Calculated properties

* gaseous RuH2(PF3)4, name: dihydridotetrakis(trifluorophosphine)ruthenium: ωB97M-V//ωB97X-D3(BJ) contribution of ruthenium 4d atomic orbitals to the molecular orbital that loses an electron on vertical ionization 71 %, contribution of phosphorus 3p atomic orbitals to the molecular orbital that loses an electron on vertical ionization 12 %, contribution of fluorine 2p atomic orbitals to the molecular orbital that loses an electron on vertical ionization 8 %, contribution of phosphorus 3s atomic orbitals to the molecular orbital that loses an electron on vertical ionization 5 %, rms radius of the orbital vacated by ionization without geometry relaxation 1.6 angstrom